First-principles data

Task: estimate the r²SCAN result for AuInSb2 [P4/mmm].
Answer: calculated density 8.884 g/cc, average nearest-neighbor distance 3.075 Å, lattice constant a 3.726 Å, c-axis length 7.474 Å and average nearest-neighbor distance at the 13-coordinate Sb site 3.369 Å

Task: estimate the r²SCAN result for ScGa3 [Fm-3m].
Answer: calculated density 5.795 g/cc, average nearest-neighbor distance 2.870 Å, lattice constant a 6.629 Å and average nearest-neighbor distance at the 8-coordinate Ga site 2.870 Å

Task: estimate the PBEsol result for AsAuCa [P6_3mc].
Answer: calculated density 7.981 g/cc, average nearest-neighbor distance 2.733 Å, lattice constant a 4.385 Å, c-axis length 7.797 Å and average nearest-neighbor distance at the 10-coordinate As site 3.047 Å

Q: What does r²SCAN give for AgAlGeS4 [I-4]?
A: The calculated density is 3.591 g/cc, the average nearest-neighbor distance is 2.282 Å, the lattice constant a is 5.634 Å, the c-axis length is 9.781 Å and the average distance between S and its 3 nearest neighbours is 2.351 Å.

Q: What does r²SCAN give for CuIr2Ru [Fm-3m]?
A: The calculated density is 16.27 g/cc, the average nearest-neighbor distance is 2.630 Å, the lattice constant a is 6.075 Å and the average nearest-neighbor distance at the 8-coordinate Ir site is 2.630 Å.

Q: What does PBEsol give for NaSeTeTl [I2_12_12_1]?
A: The calculated density is 5.166 g/cc, the average nearest-neighbor distance is 2.765 Å, the lattice constant a is 6.785 Å, the unit-cell edge length b is 7.093 Å and the average nearest-neighbor distance at the 4-coordinate Tl site is 2.753 Å.

Task: estimate the r²SCAN result for BeSe2Zn [P-4m2].
Answer: calculated density 4.850 g/cc, average nearest-neighbor distance 2.309 Å, lattice constant a 3.815 Å, c-axis length 5.465 Å and d_min(Zn–any atom) 2.429 Å

Task: estimate the r²SCAN result for Ti5Fe [P4/mmm].
Answer: calculated density 5.194 g/cc, average nearest-neighbor distance 2.706 Å, lattice constant a 2.952 Å, c-axis length 10.83 Å and average Ti-site bond length (first coordination sphere) 2.941 Å

Task: estimate the PBEsol result for AsK3 [P6_3/mmc].
Answer: calculated density 2.183 g/cc, average nearest-neighbor distance 3.342 Å, lattice constant a 5.755 Å, c-axis length 10.19 Å and average nearest-neighbor distance at the 11-coordinate As site 3.562 Å
As measured, AsK3 (P63/mmc) has a density of 2.14 g/cm³ and a = 5.794 Å (Na3As type).

Q: What does r²SCAN give for vacancy-ordered double perovskite Cl6Cs2Te?
A: The calculated density is 3.433 g/cc, the average nearest-neighbor distance is 2.816 Å, the lattice constant a is 10.55 Å and the average nearest-neighbor distance for chlorine atoms is 2.555 Å.
In experiments on it, the density is 3.5 g/cm³ (K2PtCl6 type, 298 K, pycnometry in CCl4) and a = 10.45 Å (J1_1 (K2PtCl6 type)).

Task: estimate the r²SCAN result for SbTiZn5 [P4/mmm].
Answer: calculated density 6.834 g/cc, average nearest-neighbor distance 2.741 Å, lattice constant a 3.856 Å, c-axis length 8.114 Å and average Zn-site bond length (first coordination sphere) 2.762 Å

Task: estimate the r²SCAN result for Al3NiPdPtZr3 [P-6].
Answer: calculated density 7.715 g/cc, average nearest-neighbor distance 2.637 Å, lattice constant a 7.067 Å, c-axis length 3.557 Å and average nearest-neighbor distance at the 9-coordinate Pd site 2.780 Å

Task: estimate the r²SCAN result for Hf2MnRu [Fm-3m].
Answer: calculated density 13.08 g/cc, average nearest-neighbor distance 2.766 Å, lattice constant a 6.387 Å and average nearest-neighbor distance at the 8-coordinate Hf site 2.766 Å

Task: estimate the PBEsol result for CuBO2 [C2/m].
Answer: calculated density 4.066 g/cc, average nearest-neighbor distance 1.576 Å, lattice constant a 9.202 Å, unit-cell edge length b 4.061 Å, c-axis length 5.090 Å and interaxial angle β in the conventional cell 114.0 degrees

Q: What does r²SCAN give for Ag2CdGeS2Te2 [Fmm2]?
A: The calculated density is 5.464 g/cc, the average nearest-neighbor distance is 2.463 Å, the lattice constant a is 8.299 Å, the unit-cell edge length b is 8.722 Å, the c-axis length is 12.09 Å and the average nearest-neighbor distance at the 4-coordinate Cd site is 2.738 Å.

Task: estimate the r²SCAN result for Al3NSb2 [I-4m2].
Answer: calculated density 4.437 g/cc, average nearest-neighbor distance 2.337 Å, lattice constant a 3.948 Å, c-axis length 16.26 Å and average Al-site bond length (first coordination sphere) 2.337 Å

Task: estimate the r²SCAN result for S2Y3 [R-3m].
Answer: calculated density 4.525 g/cc, average nearest-neighbor distance 2.764 Å, lattice constant a 3.843 Å, c-axis length 28.48 Å and average Y-site bond length (first coordination sphere) 2.768 Å

Task: estimate the r²SCAN result for WMoRuPt [Ama2].
Answer: calculated density 15.79 g/cc, average nearest-neighbor distance 2.535 Å, lattice constant a 4.972 Å, unit-cell edge length b 7.124 Å, c-axis length 6.841 Å and average nearest-neighbor distance at the 14-coordinate W site 2.875 Å

Task: estimate the r²SCAN result for Y2WN4 [Fddd].
Answer: calculated density 6.649 g/cc, average nearest-neighbor distance 1.992 Å, lattice constant a 6.502 Å, unit-cell edge length b 10.35 Å, c-axis length 12.40 Å and average nearest-neighbor distance at the 6-coordinate Y site 2.419 Å

Q: What does r²SCAN give for BrIMg4N2 [R-3m]?
A: The calculated density is 4.206 g/cc, the average nearest-neighbor distance is 2.406 Å, the lattice constant a is 3.441 Å, the c-axis length is 38.34 Å and the average nearest-neighbor distance at the 3-coordinate Mg site is 2.217 Å.

Q: What does HSE06 give for AlInGaBAs4 [Pm]?
A: The calculated density is 5.026 g/cc, the average nearest-neighbor distance is 2.301 Å, the lattice constant a is 5.657 Å, the unit-cell edge length b is 3.892 Å, the c-axis length is 7.833 Å and the interaxial angle β in the conventional cell is 90.05 degrees.

Task: estimate the r²SCAN result for CuNi2Ta [Pmmm].
Answer: calculated density 12.03 g/cc, average nearest-neighbor distance 2.528 Å, lattice constant a 2.712 Å, unit-cell edge length b 3.365 Å, c-axis length 5.476 Å and average nearest-neighbor distance at the 12-coordinate Ni site 2.615 Å

Q: What does PBEsol give for GeZr3C3Sn [Amm2]?
A: The calculated density is 5.615 g/cc, the average nearest-neighbor distance is 2.233 Å, the lattice constant a is 3.547 Å, the unit-cell edge length b is 7.668 Å, the c-axis length is 10.89 Å and the average Zr-site bond length (first coordination sphere) is 2.185 Å.

Task: estimate the r²SCAN result for AsO4V [I4_1/amd].
Answer: calculated density 4.408 g/cc, average nearest-neighbor distance 1.782 Å, lattice constant a 6.748 Å, c-axis length 6.282 Å and average nearest-neighbor distance at the 8-coordinate As site 2.272 Å

Q: What does r²SCAN give for Al4As3InNP [Cm]?
A: The calculated density is 3.996 g/cc, the average nearest-neighbor distance is 2.231 Å, the lattice constant a is 12.74 Å, the unit-cell edge length b is 3.911 Å, the c-axis length is 9.435 Å and the interaxial angle β in the conventional cell is 119.4 degrees.

Q: What does r²SCAN give for CuNiRu2 [Pmm2]?
A: The calculated density is 10.86 g/cc, the average nearest-neighbor distance is 2.528 Å, the lattice constant a is 2.658 Å, the unit-cell edge length b is 3.636 Å, the c-axis length is 5.131 Å and the average nearest-neighbor distance at the 12-coordinate Cu site is 2.596 Å.

Task: estimate the r²SCAN result for AgBiCu [C2/m].
Answer: calculated density 9.680 g/cc, average nearest-neighbor distance 2.656 Å, lattice constant a 7.618 Å, unit-cell edge length b 4.411 Å, c-axis length 8.161 Å and interaxial angle β in the conventional cell 107.9 degrees

Q: What does r²SCAN give for OS3Zn4 [Pmn2_1]?
A: The calculated density is 4.477 g/cc, the average nearest-neighbor distance is 2.118 Å, the lattice constant a is 7.316 Å, the unit-cell edge length b is 6.331 Å, the c-axis length is 5.985 Å and the average Zn-site bond length (first coordination sphere) is 2.000 Å.

Task: estimate the r²SCAN result for NbTa2 [Fd-3m].
Answer: calculated density 13.38 g/cc, average nearest-neighbor distance 2.868 Å, lattice constant a 7.671 Å and average distance between Ta and its 6 nearest neighbours 2.712 Å

Q: What does r²SCAN give for Ba2OS3Sn [Immm]?
A: The calculated density is 4.930 g/cc, the average nearest-neighbor distance is 2.581 Å, the lattice constant a is 4.212 Å, the unit-cell edge length b is 5.047 Å, the c-axis length is 16.02 Å and the average nearest-neighbor distance at the 2-coordinate Sn site is 2.106 Å.

Q: What does r²SCAN give for SiSrZn [P6_3/mmc]?
A: The calculated density is 4.206 g/cc, the average nearest-neighbor distance is 2.760 Å, the lattice constant a is 4.274 Å, the c-axis length is 9.038 Å and the average nearest-neighbor distance at the 12-coordinate Sr site is 3.346 Å.
When it is measured, the density is 4.13 g/cm³ (Ni2In type, direct density measurement) and a = 4.3, c = 9.02 Å (Ni2In type, X-ray diffraction).

Q: What does r²SCAN give for C3Si6Sn [Cm]?
A: The calculated density is 3.543 g/cc, the average nearest-neighbor distance is 1.924 Å, the lattice constant a is 11.69 Å, the unit-cell edge length b is 3.447 Å, the c-axis length is 8.598 Å and the interaxial angle β in the conventional cell is 119.0 degrees.